DFT results

RuAl (space group Pm-3m), free-standing 0.8 nm diameter [110] nanowire, 16 atoms per repeat, as Al8Ru8 / RPBE on rescaled r²SCAN geometries (remark: this method missed its lab check on elements' work functions) / work function 4.16 eV
diamond cubic Si (space group Fd-3m), As on Si's site next to interstitial Cl, charge 0, atom: As with 6 Si at 2.37 to 2.94 Å and 1 Cl at 2.70 Å, part of the defect / PBEsol ΔSCF on r²SCAN geometries (remark: such values missed their lab check; one k-point can split like atoms by about 0.3 eV) / As 3d core-level binding energy shift relative to substitutional As on the Si site in charge state +1 -1.27 eV
reaction SiHFI2⁺(g) → SiFI2⁺(g) + H(g) / ωB97M-V//ωB97X-D3(BJ) (remark: not checked against measurements) / 0 K dissociation energy 1.73 eV
the gas-phase reaction Ga(NEt2) → Ga + NEt2 / CCSD(T)//PBE0-D3(BJ) (remark: not checked against measurements) / DH_298 (bond dissociation enthalpy) 306.6 kJ/mol
Ir(111) surface with a 1/4 ML (2×2) oxygen overlayer in fcc hollow sites, O atom (bonded to C) of intact adsorbed CO, surface coverage 0.98 nm⁻² / RPBE ΔSCF on r²SCAN+rVV10 geometries / O 1s binding energy (referenced to the Fermi level, calibrated to one measured line) 532.08 eV
RhO(MeCp) adsorbed on Rh(111) / RPBE//rev-vdW-DF2 (remark: the same calculation in rev-vdW-DF2 missed its lab check) / E_f (vs. Rh(s), CH4(g), H2O(g), H2(g)) 7.83 eV
gaseous Zn(dmap)2, dmap: 1-dimethylamino-2-propoxo / PBE0-D3(BJ) / R(Zn-O), central atom-ligand 1.862 Å / R(Zn-N), central atom-ligand 2.176 Å / IAO charge on the central Zn 1.45 e / Q_Bader of the central Zn 1.24 e
TS of the ligand exchange HfCl4(g) + Al(C2H5)3(g) → Hf(C2H5)Cl3(g) + Al(C2H5)2Cl(g), 2-step reaction in the singlet state, step 2 / ωB97X-D3(BJ) / imaginary frequency magnitude 56 cm^-1 / Σq_Hirshfeld (atoms of reactant 1) -0.11 e
amorphous In-Ga-Zn oxide (In:Ga:Zn = 1:3:2), O atom (bonded to 2 Ga and 1 Zn; 2.83 Å from the defect) at an O vacancy holding one H (charge -1; as H on metal; the missing O was bonded to 3 Ga; nearest metals Ga at 1.6 Å, Ga at 1.8 Å, Ga at 2.1 Å, Ga at 3.4 Å and Ga at 3.6 Å) / LAK on r²SCAN geometries (remark: such values missed their lab check; a learned potential made the glass; metals trap two of the electrons, and in HSE06 such forms are almost never as stable as charge +1) / C_Q(¹⁷O) 4.38 MHz
the gas-phase dissociative ionization e⁻ + Nb(O)H3 → NbH3⁺ + O + 2 e⁻ / ωB97M-V//ωB97X-D3(BJ) (remark: not checked against measurements; unsure, as CCSD(T) disagrees) / thermochemical threshold at 0 K 15.78 eV
amorphous In-Ga-Zn oxide (In:Ga:Zn = 2:3:1), O atom (bonded to 1 In and 2 Ga; 2.40 Å from the defect) at an O vacancy (charge 0; the missing O was bonded to 1 In and 2 Ga; nearest metals Ga at 1.5 Å, Ga at 1.5 Å, In at 2.3 Å, Ga at 2.7 Å and Ga at 3.5 Å) / DFT-r2SCAN (remark: not checked against measurements; a learned potential made the glass; with the core hole its sign may differ) / initial-state O 1s core-level shift (CLS) from the mean O binding energy in the defect-free film 0.15 eV / initial-state contribution to the O 1s binding energy shift, referenced to the same atom with no defect present 0.09 eV
bare Cu(111), H2O adsorbed on a full inhibitor layer of 2,2,6,6-tetramethyl-3,5-heptanedione (enol) (bound by Hthd → C11H19O2* + ½ H2; 1.3 per nm²), 1.48 nm² cell, gas at 10 Pa / transition-state theory on optB88-vdW//r²SCAN+rVV10 (remark: r2SCAN+rVV10 missed its lab check on layers' densities and losses; includes a rearrangement of the surface) / log10 of the equilibrium fractional coverage by the intact molecule at 250 °C, ignoring reactions -5.0
β-N4Si3, H interstitial paired with a Si-on-N antisite, charge -1, spin 1/2, on the N site with 3 Si at a mean 1.74 Å, about C1 symmetry, nucleus: Si with 3 N at 1.77 to 1.78 Å and 1 Si at 2.22 Å, 2.22 Å from the atom with the most spin / DFT-HSE06 (remark: this charge is never the stable one) / atomic spin population (Voronoi partitioning) 0.205 electrons / Ns↑ − Ns↓ in the atom's PAW sphere 0.041 electrons / p contribution to the site's PAW-sphere spin magnetisation 0.046 electrons / Nd↑ − Nd↓ in the atom's PAW sphere 0.009 electrons
amorphous oxide with a metal composition of In:Ga:Zn = 5:1:3, O atom (bonded to 3 In; 3.81 Å from the defect) at an O vacancy holding two H (charge 0; as two H on metals; the missing O was bonded to 3 In and 1 Zn; nearest metals In at 1.9 Å, In at 2.5 Å, In at 2.5 Å, Zn at 2.6 Å and In at 3.6 Å) / DFT-r2SCAN (remark: such values missed their lab check; a learned potential made the glass) / C_Q(¹⁷O) 4.43 MHz / EFG tensor asymmetry 0.73
*SiF2CH3 → *SiFCH3 + *F on t-MoSi2(112) (tetragonal phase, Si-terminated) / harmonic transition-state theory on r²SCAN+rVV10//rev-vdW-DF2 (remark: the same calculation in rev-vdW-DF2 missed its lab check on barriers; no saddle was found on the path) / 200 °C forward rate constant, log10(k/s⁻¹) 9.0 / 300 °C forward rate constant, log10(k/s⁻¹) 9.7 / 400 °C forward rate constant, log10(k/s⁻¹) 10.2 / log10(k_rev/s⁻¹) at 300 °C, per site at unit coverages 8.6
(Zn, Si)-codoped w-GaN with Zn on 16.7% and Si on 16.7% of cation sites, cell and ions relaxed to zero stress, single Ga32Zn8Si8N48 SQS cell / DFT-HSE06 (remark: this method missed its lab check) / calculated electronic band gap (counting any defect levels) 2.68 eV
2H-MoS2 (space group P63/mmc), Sb on Mo's site / G0W0@r²SCAN + r²SCAN+rVV10 relaxation energies (remark: not converged with the cell's size; not checked against measurements) / transition level ε(0/−1) measured from the VBM 0.30 eV
a-Ga-Zn-O (cation ratio Ga:Zn = 1:5), Zn atom (bonded to 4 O; 4.00 Å from the defect) at interstitial H (charge -1; as H on metal; nearest metals Zn at 1.7 Å, Zn at 2.0 Å, Zn at 2.2 Å, Zn at 3.0 Å and Ga at 3.2 Å) / DFT-r2SCAN (remark: not checked against measurements; a learned potential made the glass; usually not the lowest form at this charge; without the cell's charged background, about 0.2 eV higher per unit of positive charge; with the core hole its sign may differ) / initial-state Zn 1s core-level shift (CLS) from the mean Zn binding energy in the defect-free film -0.39 eV / initial-state contribution to the Zn 1s binding energy shift, referenced to the same atom with no defect present 0.00 eV
gas-phase dissociative ionization e⁻ + Mo(dmae) → Mo + dmae⁺ (rearranged) + 2 e⁻, dmae: 2-dimethylaminoethoxo / CCSD(T)//ωB97X-D3(BJ) (remark: not checked against measurements) / thermochemical threshold at 0 K 8.20 eV
OH-covered a-InGaZnO4 with 6.9 OH nm⁻², reaction O-In(acac)2* + H2O → O-In(OH)(acac)* + Hacac (co-reactant's ligand exchange; following O-H* + In(acac)3 → O-In(acac)2* + Hacac; the grafted In is bonded to two O of the surface), surface cell area 1.16 nm² / r²SCAN+rVV10 (remark: one patch of a glass that a learned potential made) / d(In-O) of the new bond, product 1.99 Å
amorphous Al2O3 film surface with an areal OH density of 7.2/nm², reaction O-H* + Mo(NtBu)2(NMe2)2 → O-Mo(NtBu)2(NMe2)* + HNMe2 (Mo(NtBu)2(NMe2)2 = bis(tert-butylimido)bis(dimethylamido)molybdenum) at a full inhibitor layer of (dimethylamino)trimethylsilane (bound by SiMe3(NMe2) + H* → SiC3H9* + C2H7N; 2.7 per nm²), less one molecule per cell,, 1.11 nm² surface unit cell / optB88-vdW//r²SCAN+rVV10 (remark: not checked against measurements; a surface atom is drawn up, over an unknown barrier; one patch of a glass that a learned potential made; the slab has a lower form) / energy change of reaction from isolated reactants to adsorbed products -1.35 eV / reaction energy including product desorption, relative to the separated reactants -1.02 eV
the third transition state in the aqueous cleavage of the Ge-Sn bond of GeH2(OH)-SnH3 (a cluster model of GeSn) by HF2⁻, 3 further explicit waters, etchant at 1 mol/L, direct path with no adduct; at this point: H transfer / ωB97M-V/SMD//B3LYP-D4 / IAO partial charge of the central Ge 1.23 e / intrinsic atomic orbital (IAO) charge of the departing tin 0.14 e
Ir(NH2) + Cl channel of gas-phase IrCl(NH2) dissociation / B2GP-PLYP-D3(BJ)//ωB97X-D3(BJ) (remark: not checked against measurements; a ground state's spin is unsure; spin-contaminated) / bond dissociation energy at 0 K 3.78 eV
isolated In atom on a suspended pristine 1T-PtSe2 monolayer, at the site of strongest binding / r²SCAN+rVV10 / distance of the atom from the monolayer mid-plane 0.99 Å / atoms-in-molecules (AIM) charge on In 1.12 e / local magnetic moment on the In atom from Hirshfeld partitioning 0.01 Bohr magnetons / total magnetisation 1 Bohr magnetons / shortest indium–selenium distance 2.56 Å / shortest indium–platinum distance 2.58 Å